ScSnS3 (R-3); r2SCAN+rVV10; lightest principal electron mass: 0.49 m_0; effective electron mass m_n* in the direction of largest mass: 17.12 m_0; interband spacing to the next-higher band at the electron band edge: 1.11 eV; smallest vertical gap to the next band up among states near the conduction band edge: 0.92 eV; abs(E_c↑ − E_c↓): 0.00 eV; minimum eigenvalue of the hole effective-mass tensor: 0.46 m_0
GeSiAs2 (R3m); r2SCAN+rVV10; lightest principal electron mass: 0.25 m_0; effective electron mass m_n* in the direction of largest mass: 0.38 m_0; interband spacing to the next-higher band at the electron band edge: 0.76 eV; smallest vertical gap to the next band up among states near the conduction band edge: 0.59 eV; abs(E_c↑ − E_c↓): 0.00 eV; minimum eigenvalue of the hole effective-mass tensor: 0.11 m_0
silicon carbide (SiC) (Pnnm, no. 58); a calculation of effective masses (r2SCAN on HSE06's structure, without spin-orbit coupling); lightest principal electron mass: 0.28 m_0; effective electron mass m_n* in the direction of largest mass: 0.44 m_0; electron effective mass for density of states calculations: 0.59 m_0; interband spacing to the next-higher band at the electron band edge: 0.83 eV; smallest vertical gap to the next band up among states near the conduction band edge: 0.51 eV; abs(E_c↑ − E_c↓): 0.00 eV [lab value: SiC (phase not stated): electron mass 0.6 m_e]
Y3InN4 (I4/mmm); DFT-r2SCAN; lightest principal electron mass: 0.26 m_0; effective electron mass m_n* in the direction of largest mass: 0.55 m_0; interband spacing to the next-higher band at the electron band edge: 0.01 eV; smallest vertical gap to the next band up among states near the conduction band edge: 0.00 eV; abs(E_c↑ − E_c↓): 0.00 eV; minimum eigenvalue of the hole effective-mass tensor: 0.54 m_0
lead sulfide (PbS) (P4/ncc, no. 130); DFT-r2SCAN; lightest principal electron mass: 0.15 m_0; effective electron mass m_n* in the direction of largest mass: 0.99 m_0; interband spacing to the next-higher band at the electron band edge: 0.16 eV; smallest vertical gap to the next band up among states near the conduction band edge: 0.00 eV; abs(E_c↑ − E_c↓): 0.00 eV; minimum eigenvalue of the hole effective-mass tensor: 0.29 m_0 [lab value: PbS (Fm-3m): electron mass 0.16 m_e (300 K, n-type, 1-17e17 cm-3, apparent Faraday mass assuming spherical energy surfaces, Faraday rotation); PbS (halite, Fm-3m): hole mass 0.1 m_e (density-of-states)]
Al2Ga2Au3CuTe8 (P-4, no. 81); a calculation of effective masses (r2SCAN on HSE06's structure, without spin-orbit coupling); lightest principal electron mass: 0.07 m_0; effective electron mass m_n* in the direction of largest mass: 0.07 m_0; electron effective mass for density of states calculations: 0.06 m_0; interband spacing to the next-higher band at the electron band edge: 0.86 eV; smallest vertical gap to the next band up among states near the conduction band edge: 0.78 eV; abs(E_c↑ − E_c↓): 0.00 eV
PbSr3O4 (I-43m, no. 217); DFT-r2SCAN; lightest principal electron mass: 0.68 m_0; effective electron mass m_n* in the direction of largest mass: 0.68 m_0; interband spacing to the next-higher band at the electron band edge: 0.00 eV; smallest vertical gap to the next band up among states near the conduction band edge: 0.00 eV; abs(E_c↑ − E_c↓): 0.00 eV; minimum eigenvalue of the hole effective-mass tensor: 0.30 m_0
chalcopyrite cadmium silicon arsenide; r2SCAN+rVV10; lightest principal electron mass: 0.08 m_0; effective electron mass m_n* in the direction of largest mass: 0.09 m_0; interband spacing to the next-higher band at the electron band edge: 0.23 eV; smallest vertical gap to the next band up among states near the conduction band edge: 0.16 eV; abs(E_c↑ − E_c↓): 0.00 eV; minimum eigenvalue of the hole effective-mass tensor: 0.17 m_0